{"compound": "monoclinic HfO₂", "system": "defect pair of Y incorporated on the Hf sublattice and Y incorporated on the Hf sublattice, charge -1, spin 1/2, about C1 symmetry, nucleus: O with 3 Hf at 2.05 to 2.16 Å, 2.63 Å from the atom with the most spin", "method": "HSE06", "remark": "a lower, rearranged state exists", "oxygen-17 hyperfine interaction tensor eigenvalue closest to zero [MHz]": -1.15, "intermediate-magnitude principal value of the ¹⁷O hyperfine tensor [MHz]": -1.62, "¹⁷O principal hyperfine coupling constant (largest in magnitude) [MHz]": -48.3, "core correction A_1c to the ¹⁷O Fermi-contact hyperfine coupling [MHz]": 13.2}